First-principles data

Q: What does DFT (r2SCAN) give for antiperovskite Mn3ZnN (space group Pm-3m)?
A: The density is 6.62 g/cm³, the energy above competing phases is -32 meV/atom, the cohesive energy is 3.56 eV/atom and the states at Fermi level is 0.37 per eV per atom.

Q: What does DFT (r2SCAN) give for Ce3Sn7 (space group Cmmm)?
A: The volume is 27.5 Å³ per atom.

Task: estimate the AMSET without the carriers' screening of phonons (r2SCAN's bands fitted to HSE06's, with spin-orbit coupling) result for TlInS2-III (space group P63/mmc).
Answer: mobility of holes at 600 K by AMSET 16 cm²/(V s), peak power factor with holes at 600 K by AMSET 5.9 μW/(cm K²), Seebeck coefficient with 10¹⁹ holes per cm³ at 600 K by AMSET 345 μV/K, peak figure of merit with holes at 600 K for an assumed lattice 0.29, mobility of holes at 600 K by AMSET along the second-best axis 4 cm²/(V s) and rate at which polar phonons scatter holes in the pure crystal at 600 K 237.3 per ps

Q: What does hybrid DFT (HSE06) give for TiMo(PO4)3 (space group R3c)?
A: The theoretical band gap is 1.55 eV.

Task: estimate the r2SCAN+U, of the electrons alone, at long wavelengths result for GaV3O9 (space group C2/c).
Answer: birefringence 0.042 and refractive index 1.951

Task: estimate the DFT (r2SCAN) result for LaPd5 (space group P6/mmm).
Answer: shear modulus 46 GPa and Young's modulus 125 GPa

Q: What does PBEsol, for the best-conducting or the mean polarisation give for HfPdCuIn (space group F-43m) (wavelength: 555, thickness: 200)?
A: The photon energy at which transitions between bands give an ε2 of 1 for the best-conducting or the mean polarisation is 0.32 eV.

Task: estimate the G0W0 from r2SCAN, with r2SCAN's spin-orbit correction result for CaSnO3 (calcium stannate) (space group Pnma) (wavelength: 266, thickness: 1200, diameter: 40, bias: 3, gap: G0W0, bands: semilocal).
Answer: theoretical band gap in the photodiode 4.78 eV

Task: estimate the DFT (r2SCAN) result for AlB2 (aluminum diboride) (space group P6/mmm).
Answer: net magnetic moment 0.00 μB per atom

Q: What does DFT (r2SCAN) give for Ti3TaC4 (space group Pm-3m)?
A: The density is 7.43 g/cm³, the energy above competing phases is 0 meV/atom, the cohesive energy is 7.52 eV/atom and the states at Fermi level is 0.21 per eV per atom.

Q: What does G0W0 from r2SCAN, with spin-orbit coupling where it matters, at 300 K give for Ga2Te3 (space group Imm2) (start: r²SCAN, carriers: electrons)?
A: The density-of-states mass of the electrons by G0W0 is 0.61 mₑ.

Task: estimate the Boltzmann equation in the hybrid HSE06 result for tetragonal zirconium oxysulfide (temperature: 300).
Answer: mean lattice thermal conductivity at 300 K by the Boltzmann equation in HSE06 17.20 W/(m K), lattice thermal conductivity in its worst direction at 300 K by the Boltzmann equation in HSE06 11.31 W/(m K), ratio of the best direction's lattice thermal conductivity to the worst's at 300 K by the Boltzmann equation in HSE06 1.78, mean width of the phonons, as a share of their frequency, at 300 K by the Boltzmann equation in HSE06 0.91 % and share of the lattice thermal conductivity that is tunnelling between modes at 300 K by the Boltzmann equation in HSE06 1.31 %